[HISS] rhombohedral intermetallic Ni5Sn (space group R32), FM: calculated bandgap = 0.00 eV
[PBEsol] γ-Ge2SiN4, -2.25% isotropic strain within the (001) plane: mass per unit volume = 5.956 g/cm^3, average nearest-neighbor distance = 1.830 Å, smallest first-neighbour distance of nitrogen = 1.780 Å, largest N–ligand distance in the first coordination shell = 2.010 Å, strain perpendicular to the (001) plane = 1.773 %